DFT results

formula & space group & case & method & remark & result & experiment \\
\hline
trigonal Zr$_2$SnO$_6$ & P$\bar{3}$1m, #162 & gap: HSE06 & the Bethe-Salpeter equation (on r2SCAN's bands) & - & lowest singlet exciton binding energy from the Bethe–Salpeter equation 0.468 eV; energy of the first bright exciton relative to the lowest singlet exciton 461 meV; energy difference ΔE between the first non-dark singlet state and the lowest singlet state 212 meV; ΔE$_{ST}$ 69.8 meV & - \\
ScVNi2Sn2 & R3m & - & r2SCAN meta-GGA & - & bulk modulus K 124 GPa & - \\
monoclinic Ba$_4$Ir$_3$O$_{10}$ & P2$_1$/c, #14 & - & time-dependent r2SCAN & - & energy of the dominant peak in the electron energy-loss spectrum from time-dependent DFT 28.5 eV & - \\
Rh6 Si4 Tm1 & P-6m2, No. 187 & (10-11) surface plane & r2SCAN meta-GGA & - & surface energy per unit area 2.08 J/m^2 & - \\
Mg2WO5 & Cmcm & - & r2SCAN meta-GGA & - & bulk modulus K 133 GPa & - \\
skutterudite Sn$_3$Ir$_2$S$_3$ & - & - & r2SCAN meta-GGA & - & net magnetization 0.00 μB per atom & - \\
delafossite silver aluminate(01$\bar{1}$2) & R$\bar{3}$m, #166 & - & r2SCAN meta-GGA & - & surface energy per unit area 0.99 J/m^2 & - \\
CaGa2O4 & P21/c & - & r2SCANh & - & calculated E$_g$^dir 4.70 eV; density ρ 4.39 g/cc; decomposition energy ΔE$_d$ (compound minus competing phases) 1 meV/atom & - \\
HgCd2O3 & C2/m & temperature: 300 & r2SCAN meta-GGA & - & lattice contribution to the thermal conductivity at room temperature, maximized over direction (Boltzmann equation, r2SCAN functional) 7.28 W m⁻¹ K⁻¹; average lattice thermal conductivity κ$_L$ at room temperature without isotope scattering (Boltzmann transport equation, r2SCAN) 5.63 W m⁻¹ K⁻¹; four-phonon scattering rate of heat-carrying phonons normalized to their total rate at room temperature (Boltzmann equation, r2SCAN functional) 8.3 %; phonon mean free path at 50% cumulative lattice thermal conductivity at room temperature (BTE, r2SCAN) 27.3 nm; aa component of the lattice thermal conductivity tensor at room temperature (BTE with r2SCAN force constants) 4.84 W m⁻¹ K⁻¹; b-axis lattice thermal conductivity at room temperature from the Boltzmann transport equation with r2SCAN 5.14 W m⁻¹ K⁻¹ & - \\
hexagonal Gd$_2$Co$_7$B$_3$ & P6/mmm, #191 & - & r2SCAN meta-GGA & the magnetic order is undecided & site magnetic moment (max.) 7.30 Bohr magnetons; saturation magnetization 0.12 T; absolute value of the spin polarization at E$_F$ 53 %; magnetic energy difference ΔE = E$_{other}$ − E$_{FM}$ (lowest-energy other order) -51 meV per magnetic atom & saturation moment per atom = 0.875 μB \\
orthorhombic ZnBe$_2$Te$_3$ & Imm2, #44 & temperature: 600, bands: hse06, carriers: holes, doping: 19 & strained cells' stresses (r2SCAN+rVV10) & - & longitudinal (P-wave) modulus fed into AMSET 106 GPa & - \\
ZnInAsSe & R3m & - & r2SCAN+rVV10 & - & enthalpy of formation -0.54 eV per atom & - \\
Ga2TeSe2 & Cc & - & r2SCAN meta-GGA & - & density ρ 5.19 g/cc; decomposition energy ΔE$_d$ (compound minus competing phases) 41 meV/atom; cohesive energy of the solid 3.18 eV per atom & - \\
gadolinium zirconate pyrochlore & - & U: 5, valence: 3 & r2SCAN+U, with Gd³⁺ and U = 5 eV & - & E$_g$ (r2SCAN+U, 4f electrons included) 3.53 eV & - \\
monoclinic Ni$_2$Mn$_3$O$_8$ & C2/m, #12 & temperature: 300 & Boltzmann equation in the hybrid HSE06 & without scattering by spins & HSE06-BTE ⟨κ$_l$⟩ at room temperature 25.74 W m⁻¹ K⁻¹; lowest directional lattice thermal conductivity at room temperature from the Boltzmann transport equation with HSE06 16.19 W m⁻¹ K⁻¹; anisotropy factor κ$_{lat}$(max)/κ$_{lat}$(min) at room temperature from the BTE with the HSE06 hybrid functional 1.95 & - \\
Y2W2O9 & P21/c & (110) surface & r2SCAN meta-GGA & - & ionization potential 8.11 eV & - \\
orthorhombic iron disilicide & - & - & HSE06 hybrid DFT & - & HSE06 BTE lattice thermal conductivity κ$_L$ in the best-conducting direction at room temperature 29.84 W m⁻¹ K⁻¹ & - \\
orthorhombic Nd$_3$Rh$_3$Si & Cmcm, #63 & - & r2SCAN meta-GGA & 4f levels left out & calculated energy band gap 0.00 eV & - \\
trigonal Rb$_2$W$_3$O$_9$(TeO$_3$) & P31c, #159 & - & TASK & - & calculated energy band gap 3.55 eV & - \\
Cd2ZnSe3 & Imm2 & - & r2SCAN meta-GGA & - & atomic volume 26.7 Å3/atom & - \\
cubic Y$_4$PdZn(100) & F$\bar{4}$3m, #216 & - & r2SCAN meta-GGA & - & surface energy per unit area 1.15 J/m^2 & - \\
CdIn4As4Se & R3m & - & r2SCAN meta-GGA & - & bulk modulus K 56 GPa & - \\
Sb3AsS6 & Pmc21 & - & r2SCAN+rVV10 & - & enthalpy of formation -0.27 eV per atom & - \\
hexagonal YCo$_2$Ga$_3$ & P6/mmm, #191 & - & r2SCAN meta-GGA & - & site magnetic moment (max.) 0.92 Bohr magnetons; saturation magnetization 0.00 T; absolute value of the spin polarization at E$_F$ 0.00 %; magnetic energy difference ΔE = E$_{other}$ − E$_{FM}$ (lowest-energy other order) -14 meV per magnetic atom & - \\
monoclinic ZnZrNb$_2$O$_8$ & P2, #3 & - & HSE06 hybrid DFT & - & calculated E$_g$^dir 5.02 eV; calculated band gap including spin-orbit coupling 4.96 eV; density ρ 5.60 g/cc; decomposition energy ΔE$_d$ (compound minus competing phases) 13 meV/atom & - \\
Pb3Zn3V2TeO14 & P321 & gap: HSE06, wavelength: 589, thickness: 500 & r2SCAN with independent particles and HSE06's gap, at 589 nm & - & n at 589 nm (for ħω < direct E$_g$) 2.075; refractive-index anisotropy Δn at 589 nm (when below the direct energy gap) 0.008 & - \\
cubic Mg$_3$Ni$_2$Ge & Fd$\bar{3}$m, #227 & - & r2SCAN meta-GGA & - & density ρ 4.74 g/cc; decomposition energy ΔE$_d$ (compound minus competing phases) -2 meV/atom; cohesive energy of the solid 3.35 eV per atom; DOS(E$_F$) 0.49 per eV per atom & - \\
orthorhombic sodium cadmium phosphate & Pnma, #62 & - & r2SCAN meta-GGA & - & shear modulus 38 GPa; elastic modulus 98 GPa & - \\
L12 MnZn3 & Pm-3m & - & r2SCAN meta-GGA & - & net magnetization 0.00 μB per atom & - \\
Nb7Mo5 & Cmmm & - & phonons alone in r2SCAN, at 300 K & - & r2SCAN electron mean free path at room temperature, including any spin-orbit correction 9.3 nm; phonon-limited electrical resistivity at room temperature (r2SCAN, including any spin-orbit correction) 8.01 micro-ohm cm & - \\
defect chalcopyrite mercury gallium selenide & I$\bar{4}$, #82 & - & r2SCAN meta-GGA & - & atomic volume 26.2 Å3/atom & - \\
trigonal Er$_3$AsS$_2$ & P$\bar{3}$m1, #164 & - & Meep, on r2SCAN & - & wire grid polarizer contrast ratio at 248 nm 29.7 dB; WGP transmission T (λ = 248 nm) 46 % & - \\